We ran DFT-PBEsol on a cubic HfCu(110) slab in Pm-3m (11.3-Å-thick slab) and found that its avg. NN distance r<sub>NN</sub> is 2.685 Å, its vertical distance between the film's topmost and bottommost nuclei is 9.021 Å and its shortest nearest-neighbor distance is 2.659 Å.
When orthorhombic Sr<sub>3</sub>Ca<sub>3</sub>Hg<sub>4</sub> in Amm2 is calculated with DFT-PBEsol, the a is 4.386 Å, the b lattice parameter is 12.14 Å, the c-axis lattice parameter is 12.12 Å, the density is 6.104 g/cc, the avg. NN distance r<sub>NN</sub> is 3.260 Å and the average nearest-neighbor distance around Sr (CN = 6) is 3.370 Å.